DFT results

Task: estimate the PBEsol result for AgSbP2S6 (monolayer, CuInP2S6-type) (initialized with a polar distortion and relaxed) (remark: the same calculation in r2SCAN+rVV10 missed its lab check; another form is lower than the polar one).
Answer: Δz of the mobile cation above the central plane 0.283 Å